Simulation summary

We ran DFT (LDA) on dilithium chromate in Cmcm, orthorhombic and found that its harmonic mean of the directional hole effective masses is 1.898 m0.
We ran DFT-PBE on Ca₆SnO₈ in Fm-3m, cubic and found that its harmonic mean of the directional hole effective masses is 1.081 m0.
We ran SCAN on PbSi₂N₄ in P2₁/m, monoclinic (remark: doubtful) and found that its harmonic mean of the directional hole effective masses is 1.553 m0.
We ran LDA+SOC on α-anhydrous magnesium chloride (remark: doubtful) and found that its harmonic mean of the directional hole effective masses is 1.158 m0.
When MgHg2ZnSe4 in I-42m is calculated with DFT-PBEsol (remark: doubtful: the gap is so narrow that the bands may be inverted), the harmonic mean of the directional hole effective masses is 0.108 m0.
When SrCaTi₂O₆ in P4mm, tetragonal ((001)-plane biaxial strain: +2.4%) is calculated with DFT-PBEsol (remark: doubtful), the harmonic mean of the directional hole effective masses is 1.208 m0.
We ran revPBE on BaSrZr₂O₆ in Imm2, orthorhombic ((010)-plane biaxial strain: -2%) (remark: doubtful) and found that its harmonic mean of the directional hole effective masses is 2.342 m0.
We ran DFT-PBE on Zr₂GeSiO₈ in I-4, tetragonal (remark: doubtful) and found that its harmonic mean of the directional hole effective masses is 1.581 m0.
We ran PW91 on tetragonal Ruddlesden-Popper Sr₃Hf₂O₇ ((001)-plane biaxial strain: +1.6%) and found that its harmonic mean of the directional hole effective masses is 1.422 m0.
We ran vdW-DF-cx on SnSiO4 in C2 (+1.5% biaxial strain in the (100) plane) and found that its harmonic mean of the directional hole effective masses is 1.841 m0.
When CuCNSe in R3m (on the lattice of CuCNS) is calculated with PBE+D3, the harmonic mean of the directional hole effective masses is 0.404 m0.
We ran DFT (LDA) on rutile tin(IV) oxide in P4₂/mnm, tetragonal and found that its harmonic mean of the directional hole effective masses is 1.338 m0.
We ran DFT (r2SCAN) on Zn₂MgWO₆ in I4/m, tetragonal (remark: doubtful) and found that its harmonic mean of the directional hole effective masses is 5.577 m0.
When magnesium hafnate in P4mm, tetragonal is calculated with DFT-PBEsol (remark: doubtful), the harmonic mean of the directional hole effective masses is 1.779 m0.
When CdZnGa₄O₈ in F-43m, cubic (under uniaxial strain of +2.4% in the [110] direction) is calculated with SCAN (remark: doubtful), the harmonic mean of the directional hole effective masses is 1.043 m0.
When LaScTa₂O₈ in P2, monoclinic is calculated with DFT (r2SCAN) (remark: doubtful), the harmonic mean of the directional hole effective masses is 4.923 m0.
We ran DFT-PBEsol on SiC₃ in Imm2, orthorhombic (under uniaxial strain of +3% in the [100] direction) and found that its harmonic mean of the directional hole effective masses is 0.526 m0, its strain-induced change in total energy is 13.25 meV per atom and its axial stress under uniaxial loading (tensile positive) is 17.25 GPa.
We ran DFT (LDA) on InGaAl₂O₆ in R3, rhombohedral ((0001)-plane biaxial strain: -2.4%) (remark: doubtful) and found that its harmonic mean of the directional hole effective masses is 2.971 m0.
We ran WC on TiSi₂O₆ in C2, monoclinic and found that its harmonic mean of the directional hole effective masses is 2.647 m0.
We ran DFT-PBEsol on CdHgS₂ in Cm, monoclinic (under uniaxial strain of -1% in the [100] direction) (remark: doubtful: the gap is so narrow that the bands may be inverted) and found that its harmonic mean of the directional hole effective masses is 0.115 m0.
We ran GFN1-xTB (tight binding) on W₂Mo₂Se₇Te in Pm, monoclinic ((100)-plane biaxial strain: -0.75%) (remark: doubtful: it relaxed to a cell whose proportions differ from the given one's by over 8%) and found that its harmonic mean of the directional hole effective masses is 0.716 m0, its strain-induced change in total energy is 1.052 meV per atom and its direction-averaged in-plane stress σip (positive for tension) is -1.229 GPa.
We ran revPBE on ZnPbSSe in R3m, rhombohedral and found that its harmonic mean of the directional hole effective masses is 0.517 m0.
We ran rev-vdW-DF2 on PbMgSe₂ in Cm, monoclinic and found that its harmonic mean of the directional hole effective masses is 0.175 m0.
When MnPSe3 in R-3 (+4.5% shear strain between [11-20] and [1-100]) is calculated with DFT (LDA) (remark: doubtful), the harmonic mean of the directional hole effective masses is 1.017 m0.
When Sr₂HfPbO₆ in P4/mmm, tetragonal is calculated with DFT-PBEsol (remark: doubtful), the harmonic mean of the directional hole effective masses is 1.181 m0.
We ran r2SCAN+D4 on AgAuO in Cmme, orthorhombic and found that its harmonic mean of the directional hole effective masses is 0.364 m0.
We ran DFT (LDA) on Hf₃ZrO₈ in C2/c, monoclinic (remark: doubtful) and found that its harmonic mean of the directional hole effective masses is 1.208 m0.
We ran GLLB-SC on spinel CdAl2O4 in Fd-3m (-1.6% uniaxial strain along [001]) (remark: doubtful) and found that its harmonic mean of the directional hole effective masses is 0.892 m0.
When LiAlZr2O6 in Pmm2 is calculated with DFT-PBEsol (remark: doubtful), the harmonic mean of the directional hole effective masses is 1.902 m0.
We ran DFT (r2SCAN) on CdHgZnTe₃ in Cm, monoclinic and found that its harmonic mean of the directional hole effective masses is 0.138 m0.
We ran GLLB-SC on Cd₄Pb₂SeS₅ in P3m1, trigonal and found that its harmonic mean of the directional hole effective masses is 1.345 m0.
We ran DFT-PBE on ZnLa4HgSe8 in I-4 (+2% biaxial strain in the (001) plane, other dimensions held) and found that its harmonic mean of the directional hole effective masses is 0.841 m0, its strain-induced change in total energy is 7.094 meV per atom and its direction-averaged in-plane stress σip (positive for tension) is 1.784 GPa.